Within r²SCAN, an O vacancy with added H and Cl near the interface of SiO2 on Si(001) (model 2) (0.8 Å deep in Si, measured from interface 1) (remark: one site in one model; one charge is only metastable; the same calculation in HSE06 missed its lab check) is found to have a +2/+1 trap level above the silicon valence band edge of -0.01 eV, a +2/0 trap level above the silicon valence band edge of -0.59 eV and a +1/0 trap level above the silicon valence band edge of -1.17 eV.